{"formula": "Rb₂HOCl", "sg": "P2₁/m, no. 11", "xc": "HSE06 hybrid DFT", "unit-cell edge length a [Å]": 6.759, "b lattice parameter [Å]": 4.459, "unit-cell edge length c [Å]": 8.677, "density ρ [g/cm³]": 2.972, "mean NN distance [Å]": 2.132, "angle β between the conventional lattice vectors a and c [degrees]": 107.4}
{"formula": "ordered Hf₀.₂₅Zr₀.₇₅SeH₂", "sg": "R3m, no. 160", "xc": "AM05", "atomic volume [Å³/atom]": 11.8}